Calculated properties

At the r2SCAN+rVV10 level, K6CaHg4Se4 (P-43m) shows a V/N of 31.8 Å^3/atom.
At the TASK level, zinc silicon nitride (Pca21) shows a calculated difference between the minimum direct gap and the fundamental gap with the TASK functional of 0.28 eV.
At the r2SCAN+rVV10 level, PtGeS (P213) shows a magnetic moment of 0.00 μ_B/atom.
At the r²SCAN level, Ba3Ta4O12 (I4/mmm) shows a K_0 of 205 GPa.
According to r2SCAN+rVV10, a (110) slab of Ru2ZrGe (Fm-3m) has a work function of 4.13 eV.
According to r²SCAN, KB4C2N3 (Cmcm) has a ρ of 1.81 g/cc, a formation energy with respect to competing phases of 8 meV per atom and an E_coh of 6.42 eV per atom.
According to r²SCAN, Gd2CrSiO8 (I-4m2) has a shear modulus of elasticity of 52 GPa and an elastic modulus of 139 GPa.
According to r²SCAN, NaCu4Cd2ZnGa4 (P4/mbm) has a magnetic moment of 0.00 μ_B/atom.
At the r2SCAN+rVV10 level, the (0001) surface of MgAl4O2N4H2 (P-3m1) shows an ionization energy of 1.37 eV.
According to r2SCANh, Ag15InAl16Te8S24 (P1) has a calculated band gap of 1.91 eV.
At the r2SCAN+rVV10 level, cubic pyrochlore yttrium pyrogermanate shows a calculated band gap of 4.18 eV.
At the r2SCAN+U level, BaBi2O4 (C2/m) shows a K_0 of 20 GPa.